{"compound": "reduced-density amorphous InGaZnO4 (ρ = 4.75 g cm⁻³)", "system": "O atom (bonded to 1 In and 3 Zn; 3.28 Å from the defect) at an O vacancy (charge 0; the missing O was bonded to 1 In, 1 Ga and 1 Zn; nearest metals In at 1.6 Å, Ga at 1.7 Å, Zn at 1.8 Å, In at 3.7 Å and Zn at 4.0 Å)", "method": "HSE06 on r2SCAN geometries", "remark": "such values missed their lab check; a learned potential made the glass", "nuclear quadrupole coupling constant C_Q of ¹⁷O [MHz]": 1.89}